First-principles data

orthorhombic MoReS4 (Pmma, #51) by DFT (LDA) -> DOS near EF (about ±0.4 eV) 0.415 states/eV per atom